| Compound | Symmetry | Method | Debye temperature derived from elastic moduli [K] |
|---|---|---|---|
| Cr5Fe | Cmmm | PBEsol | 588.8 |
| SrYAuS3 | C2/m | MACE-MPA-0+D3(BJ) (machine-learned potential) | 273.8 |